According to DFT (r2SCAN), Zr$_2$FeP (Amm2) has a plasma frequency of 2.45 eV, a r.m.s. Fermi speed of 2.64 ×10⁵ m/s, a resistivity–mean free path product (ρλ) of 23.3 ×10⁻¹⁶ Ω m², a minimum plasma energy ħω_p of 1.78 eV, a max. plasma freq. of 2.97 eV and a ρ$_{0λ}$ along the best axis of 16.3 ×10⁻¹⁶ Ω m².

At the DFT (r2SCAN) level, MnPd$_6$Cu$_2$ (C2/m) shows a plasma frequency of 4.00 eV, a r.m.s. Fermi speed of 3.68 ×10⁵ m/s, a resistivity–mean free path product (ρλ) of 13.3 ×10⁻¹⁶ Ω m², a minimum plasma energy ħω_p of 3.43 eV, a max. plasma freq. of 4.34 eV and a ρ$_{0λ}$ along the best axis of 11.6 ×10⁻¹⁶ Ω m².

According to r2SCAN+U, NaMnVO$_4$ (Pnma) has a per-atom electron population of the occupied Mn(3d) states of 5.1, a Mn 3d-band center vs. VBM (occupied states) of -2.45 eV, a per-atom electron population of the occupied V(3d) states of 3.0, a V 3d-band center vs. VBM (occupied states) of -4.36 eV, a per-atom electron population of the occupied O(2p) states of 5.0 and an O 2p-band center vs. VBM (occupied states) of -3.49 eV.

According to DFT (r2SCAN), LiGa$_2$NbO$_6$ (C2/c) has an E$_f$ of -2.40 eV/atom.

At the DFT (r2SCAN) level, LiCaP3O9 (P-1) shows a per-atom electron population of the occupied P(3p) states of 1.1, a P 3p-band center vs. VBM (occupied states) of -5.46 eV, a per-atom electron population of the occupied O(2p) states of 5.1 and an O 2p-band center vs. VBM (occupied states) of -2.66 eV.

At the DFT (r2SCAN) level, ScHf$_2$Rh$_5$ (Pbam) shows a plasma frequency of 3.19 eV, a r.m.s. Fermi speed of 3.14 ×10⁵ m/s, a resistivity–mean free path product (ρλ) of 16.7 ×10⁻¹⁶ Ω m², a minimum plasma energy ħω_p of 2.20 eV, a max. plasma freq. of 3.59 eV and a ρ$_{0λ}$ along the best axis of 13.2 ×10⁻¹⁶ Ω m².

At the DFT (r2SCAN) level, CaNbF$_6$ (C2) shows a m$_e$* at 3° from c of 12 mₑ.

At the hybrid DFT (HSE06) level, EuInI$_3$ (Cmcm) shows a computed electronic band gap of 2.82 eV.

At the r2SCAN+U level, CaLaFeTaO$_6$ (Pc) shows an electric field gradient V$_{zz}$ at Ca of -2.19 ×10²¹ V/m², a quadrupole asymmetry parameter for calcium of 0.24, an unsigned quadrupole coupling constant (QCC) of Ca of 2.16 MHz, a max. NQR freq. (Ca) of 0.460 MHz, an electric field gradient V$_{zz}$ at La of -10.9 ×10²¹ V/m² and a quadrupole asymmetry parameter for lanthanum of 0.43.

At the DFT (r2SCAN) level, ScIr$_2$Sn$_2$ (Pmmn) shows a Sc 3d PDOS at E$_F$ (states/eV/Sc atom) of 0.28, an Ir 5d PDOS at E$_F$ (states/eV/Ir atom) of 0.20, a Sn 5s PDOS at E$_F$ (states/eV/Sn atom) of 0.046 and a Sn 5p PDOS at E$_F$ (states/eV/Sn atom) of 0.22.

At the DFT (r2SCAN) level, KLi$_2$Pu$_2$O$_7$ (C2/m) shows a cell volume per atom of 13.4 Å³ per atom.

At the DFT (r2SCAN) level, V$_4$MoPt$_5$ (P4/mmm) (remark: metallic, and in good metals electrons carry most of the heat) shows a ratio of bulk to shear moduli (K/G) of 1.55, a longitudinal wave speed c$_L$ of 5.19 km/s, a v$_t$ of 3.06 km/s, an average acoustic velocity of 3.39 km/s, a θ$_{Debye}$ of 414 K and a minimum phonon thermal conductivity of 1.1 W/(m K).

According to r2SCAN+rVV10 shifted to the HSE06 gap, TlGdS$_2$ (R$\bar{3}$m) has a long-wavelength refractive index of 2.60, an ε$_∞$ of 6.76, an index of refraction at 589 nm of 2.79, an optical birefringence (λ → ∞) of 0.054, a birefringence Δn at 589 nm of 0.066 and a direct optical absorption onset E$_{onset}$ at 1 μm⁻¹ of 3.12 eV.

At the DFT (r2SCAN) level, FeRh3Al4 (P4/mmm) (remark: metallic, and in good metals electrons carry most of the heat) shows a ratio of bulk to shear moduli (K/G) of 1.70, a longitudinal wave speed c$_L$ of 6.68 km/s, a v$_t$ of 3.83 km/s, an average acoustic velocity of 4.26 km/s, a θ$_{Debye}$ of 540 K and a minimum phonon thermal conductivity of 1.4 W/(m K).

At the DFT (r2SCAN) level, MgNiRuIn (F$\bar{4}$3m) shows an absorption cross section per unit volume of a small sphere in water from 400 to 700 nm of 22 μm²/μm³ and an absorption cross section per unit volume of a small sphere in water from 700 to 1350 nm of 6.2 μm²/μm³.

At the r2SCAN+SOC level, LiCdPSe4 (I-4) shows a bandgap (r2SCAN, SOC included) of 2.12 eV.

At the hybrid DFT (HSE06) level, Cs3RbSc2Br9 (P-3m1) shows a highest Sc on-site moment magnitude within atom-centered spheres of 0.34 μ_B.

According to DFT (r2SCAN), FeZr$_6$N$_4$ (Cmcm) has a per-atom electron population of the occupied Fe(3d) states of 6.8, an E$_F$-referenced center of mass of the occupied Fe 3d partial DOS of -2.00 eV, a per-atom electron population of the occupied Zr(4d) states of 2.7, an E$_F$-referenced center of mass of the occupied Zr 4d partial DOS of -3.03 eV, a per-atom electron population of the occupied N(2p) states of 4.1 and an E$_F$-referenced center of mass of the occupied N 2p partial DOS of -5.07 eV.

At the DFT (r2SCAN) level, the 99Ru Mössbauer effect in Sr$_2$PtRuO$_6$ (C2/m) shows a δ$_{IS}$ (Ru, rel. to Ru metal) of -0.29 mm/s, an eQV_zz(Ru) of 0.72 mm/s, an electric field gradient V$_{zz}$ at Ru of 9.35 ×10²¹ V/m² and a quadrupole asymmetry parameter for ruthenium of 0.52.

According to DFT (r2SCAN), BiSc$_2$TaO$_8$ (Cmmm) has an electron m* (∥ a) of 0.33 mₑ, a m$_e$* along c of 0.34 mₑ and a conduction-band effective mass along b of 1.7 mₑ.

At the DFT (r2SCAN) level, YRhBi (F$\bar{4}$3m) shows a wavelength of the reflectance dip of 570 nm and a dip reflectivity R$_{dip}$ of 32 %.

At the DFT (r2SCAN) level, LaAgOS (P4/nmm) shows a ratio of bulk to shear moduli (K/G) of 2.09, a longitudinal wave speed c$_L$ of 4.47 km/s, a v$_t$ of 2.42 km/s, an average acoustic velocity of 2.70 km/s, a θ$_{Debye}$ of 302 K and a minimum phonon thermal conductivity of 0.73 W/(m K).

At the DFT (r2SCAN) level, Ba$_2$Co$_5$P$_4$ (C2/m) shows a resistivity × MFP, worst axis of 74.2 ×10⁻¹⁶ Ω m².

According to DFT (r2SCAN), NbNiRuGa (I$\bar{4}$m2) has an absorption cross section per unit volume of a small sphere in water from 400 to 700 nm of 9.5 μm²/μm³ and an absorption cross section per unit volume of a small sphere in water from 700 to 1350 nm of 2.5 μm²/μm³.